Simulation summary

Compound  Symmetry  Case  Theory  Computed band gap of the junction's crystal, with spin-orbit coupling [eV]
chalcopyrite ZnSiAs2  -  donors: 5, acceptors: 5, bias: 0.6  HSE06 with spin-orbit coupling, on the junction's k-mesh  1.70
RbCuBr2  C2/c  donors: 10, acceptors: 10, bias: 0.3  HSE06 with spin-orbit coupling, on the junction's k-mesh  3.50
kyawthuite (BiSbO4)  -  -  HSE06 with spin-orbit coupling, on the junction's k-mesh  4.13
Bi2Sb2Te3Se3  R3m  plane: (1 0 1), donors: 5, acceptors: 5, bias: 0.3, share: 50  HSE06's form (at 50% exact exchange) with spin-orbit coupling, on the junction's k-mesh  0.18
wurtzite-derived Zn2SbN3  Cmc2_1  -  HSE06 with spin-orbit coupling, on the junction's k-mesh  1.52
BaS3  Aea2  -  HSE06 with spin-orbit coupling, on the junction's k-mesh  2.11
chalcopyrite ZnGeP2  I-42d  -  HSE06 with spin-orbit coupling, on the junction's k-mesh  1.86
Ca3UO6  R-3  -  HSE06 with spin-orbit coupling, on the junction's k-mesh  3.80
Mg2SeS  P-4m2  -  HSE06 with spin-orbit coupling, on the junction's k-mesh  3.72
Mg5SeS4  I4/mmm  -  HSE06 with spin-orbit coupling, on the junction's k-mesh  3.44
chalcopyrite MgSiP2  -  -  HSE06 with spin-orbit coupling, on the junction's k-mesh  2.00
K2Mg3S4  P2/c  -  HSE06 with spin-orbit coupling, on the junction's k-mesh  4.14
Sr2Sn  Pnma  plane: (1 0 0), donors: 5, acceptors: 5, bias: 0.3, permittivity: 101.0  HSE06 with spin-orbit coupling, on the junction's k-mesh  0.57
wurtzite BeO  P6_3mc  -  HSE06 with spin-orbit coupling, on the junction's k-mesh  9.57